Calculated properties

Nb4MnRuIr6 intermetallic in C2/m, #12 / HISS (remark: doubtful: it includes the strain energy of another functional's geometry) / energy of mixing from Nb2RuIr3 and Nb2MnIr3 in the Cmmm structure: 4.595 meV/atom